First-principles data

Task: estimate the GFN1-xTB (tight binding) result for trigonal TiMoSSe3 (space group P3m1) (remark: doubtful: it relaxed to a cell whose proportions differ from the given one's by over 8%).
Answer: DOS near EF (about ±0.4 eV) 0.533 states/eV per atom

Q: What does RPBE give for a tantalum-for-lanthanum substitution (5-fold site) in tetragonal La2Bi (space group I4/mmm) (1 of 20 replaced)?
A: The DOS near EF (about ±0.4 eV) is 1.141 states/eV per atom.

Q: What does r2SCAN give for rhombohedral InBNSb (space group R3m)?
A: The DOS near EF (about ±0.4 eV) is 0.098 states/eV per atom.

Task: estimate the PBE result for a neutral germanium vacancy defect (site 4 of 5) in trigonal Si6CGe5 (space group P3m1) (36-atom simulation cell).
Answer: DOS near EF (about ±0.4 eV) 0.228 states/eV per atom